1. VW4N5 (vanadium tungsten nitride) (P-6m2, #187): PBE DOS within ~0.2 eV of EF 0.459 states/eV per atom